DFT results

tetragonal zinc antimonite (ZnSb2O4) [P4_2/mbc, no. 135] by r2SCAN+rVV10 → bulk modulus 59 GPa